DFT results

calcium tungstate in P2/c was studied in derived from G0W0@HSE06, where its widening of HSE06's gap by G0W0 equals 1.03 eV.